formula; symmetry; method; remark; result
CoNiCuGe2; #51; r²SCAN; -; "plasma energy 3.24 eV; rms band velocity at the Fermi level 3.43 ×10⁵ m/s; product of resistivity and mean free path 18.0 ×10⁻¹⁶ Ω m²; minimum unscreened plasma frequency 2.64 eV; ωp,max 3.55 eV; ρλ product along the best axis 15.6 ×10⁻¹⁶ Ω m²"
PdAg2Zn9; #2; r²SCAN; metallic, and in good metals electrons carry most of the heat; "B/G 2.66; longitudinal wave speed cL 4.34 km/s; transverse speed of sound 2.17 km/s; Debye-averaged speed of sound 2.44 km/s; Debye temp. 297 K; glass limit of κ_lat 0.81 W/(m·K)"
Cs2Pd2UTe4; #12; r²SCAN+rVV10; -; highest spin moment in any atom-centred sphere 2.06 μ_B
Ca6Sn2O; #225; HSE06; -; "computed smallest valence-to-conduction band separation at the same k-point 0.79 eV; computed band gap including spin-orbit coupling 0.64 eV; computed direct band gap with SOC 0.68 eV"